{"formula": "Mn2Ni3Ga", "sg": "P63/mmc", "case": "(10-10) surface", "xc": "r2SCAN meta-GGA", "workfunction [eV]": 4.3}
{"formula": "Ru3B2", "sg": "#194", "case": "(10-10) face", "xc": "r2SCAN meta-GGA", "workfunction [eV]": 4.8}
{"formula": "Sc3GeSe2", "sg": "Immm", "case": "(010) surface", "xc": "r2SCAN meta-GGA", "workfunction [eV]": 3.3}
{"formula": "CoGeO4", "sg": "#65", "case": "(100) face", "xc": "r2SCAN meta-GGA", "workfunction [eV]": 7.1}